Calculated properties

With r2SCAN meta-GGA, we obtain for Cr$_{3}$Pd [No. 65] a total magnetic moment per atom of 0.00 μB per atom.
Calculations on AuZn$_{2}$Bi [No. 8] with r²SCAN+rVV10 yield a total magnetic moment per atom of 0.00 μB per atom.
With r2SCAN meta-GGA, we obtain for Ca$_{3}$La$_{2}$N$_{4}$ [No. 36] a total magnetic moment per atom of 0.00 μB per atom.
With r²SCAN+rVV10, we obtain for AlTaWO7 [P1] a total magnetic moment per atom of 0.00 μB per atom.
Calculations on ZnNi$_{3}$O$_{4}$ [No. 221] with r²SCAN+U yield a total magnetic moment per atom of 0.00 μB per atom.
With r²SCAN+U, we obtain for Sr$_{3}$NiO$_{5}$ [No. 2] a total magnetic moment per atom of 0.00 μB per atom.
Calculations on SrScCoRuAg [Pm] with r2SCAN meta-GGA (remark: the magnetic order is undecided) yield a total magnetic moment per atom of 0.38 μB per atom.
Calculations on Zn$_{3}$InAlN$_{4}$ [No. 29] with r2SCAN meta-GGA yield a total magnetic moment per atom of 0.00 μB per atom.